First-principles data

## Sr2Au4AgSn3 (space group P-4m2), neutral Au vacancy (site 1 of 3), 30-atom cell
DFT (PBEsol) results
density of states within about 0.4 eV of the Fermi energy: 0.421 states/eV per atom

## In3Te4 (space group R-3m)
HSE03 results
density of states within about 0.4 eV of the Fermi energy: 0.204 states/eV per atom

## TiMn2Sb (space group Fm-3m), neutral missing antimony atom (v_Sb), 32-site supercell
AM05 results
remark: doubtful
density of states within about 0.4 eV of the Fermi energy: 0.868 states/eV per atom
near-EF spin polarization: -26.72 %
total spin magnetic moment of the cell: 36.48 μ_B
maximum local spin moment: 2.989 μ_B

## WMo2VS8 (space group P3m1), neutral missing sulfur atom (Va_S) (site 6 of 8), 36-site supercell
r²SCAN+D3(BJ) results
density of states within about 0.4 eV of the Fermi energy: 0.133 states/eV per atom
near-EF spin polarization: -39.51 %
total spin magnetic moment of the cell: 2.885 μ_B
maximum local spin moment: 0.945 μ_B

## RuAg6Ir2 (space group Immm)
DFT (PBEsol) results
density of states within about 0.4 eV of the Fermi energy: 0.935 states/eV per atom

## Y3TaPt12 (space group P4/mmm), neutral missing platinum atom (v_Pt) (site 2 of 5), 32-site supercell
DFT (PBEsol) results
density of states within about 0.4 eV of the Fermi energy: 0.467 states/eV per atom

## MgIr4Zn2Ga (space group P4/mmm)
r2SCAN meta-GGA results
density of states within about 0.4 eV of the Fermi energy: 0.519 states/eV per atom

## Pd3Au5 (space group Cmmm)
OFR2 results
density of states within about 0.4 eV of the Fermi energy: 0.595 states/eV per atom

## TaMoIr2 (space group P4/mmm)
vdW-DF2 results
density of states within about 0.4 eV of the Fermi energy: 0.878 states/eV per atom

## TiPd2Zn3 (space group P4mm)
r2SCAN meta-GGA results
density of states within about 0.4 eV of the Fermi energy: 0.464 states/eV per atom
near-EF spin polarization: 4.52 %
maximum local spin moment: 0.443 μ_B

## Hf2Ge (space group I4/mcm), beryllium on the germanium site (Be_Ge), sublattice concentration 1/8
v2-sregTM results
density of states within about 0.4 eV of the Fermi energy: 0.597 states/eV per atom

## K4Au7Ge2 (space group R-3m), Ga substituting for Ge, 1 in 4
DFT (PBEsol) results
density of states within about 0.4 eV of the Fermi energy: 0.243 states/eV per atom

## Zr2Cu2Si2AsP (space group P4mm)
optB88-vdW results
density of states within about 0.4 eV of the Fermi energy: 0.196 states/eV per atom

## Mg2NiCu3 (space group R-3m), neutral antisite nickel on the copper sublattice (Ni_Cu), 24-site supercell
HSE03 results
density of states within about 0.4 eV of the Fermi energy: 0.325 states/eV per atom

## α-Sn (space group Fd-3m), Cu substituting for Sn, 1 in 32
r²SCAN+rVV10 results
density of states within about 0.4 eV of the Fermi energy: 0.264 states/eV per atom

## Co7Cu3 (space group P3m1), nickel on the cobalt site (Ni_Co) (site 7 of 7), 3.57% Ni-doped
DFT (PBEsol) results
density of states within about 0.4 eV of the Fermi energy: 0.824 states/eV per atom
near-EF spin polarization: -49.32 %
total spin magnetic moment of the cell: 43.15 μ_B
maximum local spin moment: 1.661 μ_B